1. TiRhPt (space group P63/mmc, hexagonal): revTPSS formation energy per atom -0.78 eV atom⁻¹
2. V4C2PS (space group P-6m2, hexagonal): DFT (LDA) (remark: doubtful: it includes the strain energy of another functional's geometry) formation energy per atom -0.88 eV atom⁻¹
3. Ag4SnSb (space group P4/mmm, tetragonal): DFT-PBEsol formation energy per atom 0.04 eV atom⁻¹
4. MgZnSe2 (space group R3m): optPBE-vdW formation energy per atom -1.02 eV atom⁻¹
5. Cd2Sb2O7 (space group C2/m): DFT (r2SCAN) formation energy per atom -1.37 eV atom⁻¹
6. RbAlO2 (space group I-42d): revTPSS formation energy per atom -2.56 eV atom⁻¹
7. Sn3ZnO4 (space group Amm2, orthorhombic): MACE-MPA-0 (machine-learned potential) (remark: doubtful: it includes the strain energy of another functional's geometry) formation energy per atom -1.32 eV atom⁻¹
8. Mg2Pb2Se3Te (space group Cm, monoclinic): DFT-PBEsol formation energy per atom -0.76 eV atom⁻¹